First-principles data

amorphous InGaZnO4, In atom (bonded to 6 O; 2.68 Å from the defect) at interstitial H (charge -1; as a hydroxyl; nearest metals Ga at 2.5 Å, Ga at 2.7 Å, In at 2.7 Å, Zn at 2.7 Å and Ga at 2.8 Å)
functional: r2SCAN meta-GGA
remark: not checked against measurements; a learned potential made the glass; it may ionize in a larger cell; metals trap two of the electrons, and in HSE06 such forms are almost never as stable as charge +1; includes a lasting rearrangement of the glass; without the cell's charged background, about 0.2 eV higher per unit of positive charge; with the core hole its sign may differ
initial-state contribution to the In 1s binding energy shift from the average over In atoms in the defect-free film: -0.13 eV
initial-state In 1s core-level binding energy shift relative to the same atom in the defect-free structure: -0.01 eV